Calculated properties

At the r²SCAN with semicore states level, an O atom (bonded to 2 In, 1 Ga and 1 Zn at 1.93 to 2.22 Å) in low-density amorphous structure of InGaZnO₄ at 5.24 grams per cubic centimetre (defect-free quenched configuration #5) (remark: such values missed their lab check; a learned potential made the glass) shows a ¹⁷O quadrupolar coupling constant C_Q of 2.90 MHz.